Computed values

formula, symmetry, system, functional, remark, result
tetragonal LiInSe₂ (lithium indium selenide), No. 115, -, LDA, without LO-TO splitting, top zone-centre optical mode 394 cm⁻¹
Na2S, Fm-3m, at 4 GPa, PBE+D3(BJ), -, calculated energy band gap 2.89 eV